Q: What does r2SCAN+rVV10 with HSE06 band edges give for ScNiBi(110) (F-43m) with a GaP(110) (F-43m) overlayer?
A: The valence offset (film less substrate) is -1.09 eV and the conduction offset (film less substrate) is 0.915 eV.

Q: What does r2SCAN+rVV10 with HSE06 band edges give for SrIn₂P₂(0001) (P6₃/mmc) with a SrN₂O₆(111) (Pa-3) overlayer?
A: The valence offset (film less substrate) is -4.92 eV and the conduction offset (film less substrate) is -0.146 eV.

Q: What does r2SCAN+rVV10 with HSE06 band edges give for TaON(100) (P2₁/c) with a NaF(100) (Fm-3m) overlayer, fit 2?
A: The valence offset (film less substrate) is -2.38 eV and the conduction offset (film less substrate) is 3.38 eV.

Task: estimate the r2SCAN+rVV10 with HSE06 band edges result for SrTiO₃(100) (Pm-3m) with a BaO(100) (Fm-3m) overlayer, fit 2.
Answer: valence offset (film less substrate) 0.447 eV and conduction offset (film less substrate) 0.339 eV

Task: estimate the r2SCAN+rVV10 with HSE06 band edges result for P63/mmc BaAgSb(0001) on F-43m InAs(111)A, fit 2.
Answer: valence offset (film less substrate) 0.527 eV and conduction offset (film less substrate) 0.591 eV

Q: What does r2SCAN+rVV10 with HSE06 band edges give for CaCrO₄(101) (I4₁/amd) with a Bi₂Se₃(0001) (R-3m) overlayer, fit 2?
A: The valence offset (film less substrate) is 1.01 eV and the conduction offset (film less substrate) is -2.33 eV.

Task: estimate the r2SCAN+rVV10 with HSE06 band edges result for KF(100) (Fm-3m) with an YScO₃(100) (Pnma) overlayer.
Answer: valence offset (film less substrate) 3.23 eV and conduction offset (film less substrate) 1.13 eV

Task: estimate the r2SCAN+rVV10 with HSE06 band edges result for KAlF₄(001) (P4/mbm) with an AlGaN₂(010) (Pmc2₁) [wurtzite (10-10)] overlayer.
Answer: valence offset (film less substrate) 1.96 eV and conduction offset (film less substrate) -3.35 eV